First-principles data

With r2SCAN, we obtain for a neutral nickel vacancy (12-fold site) in ordered Hf0.5Ti0.5NiSi (space group Pmn21) (24-atom cell, from the pure elements) an energy of formation of 2.38 eV.

With SevenNet-l3i5 (machine-learned potential), we obtain for a neutral phosphorus vacancy (site 4 of 4) in ordered In0.5Ga0.5P (space group P-4m2) (32-atom cell, from the pure elements) (remark: doubtful: the cell, or its vacuum, may be too small for this result) an energy of formation of 2.62 eV.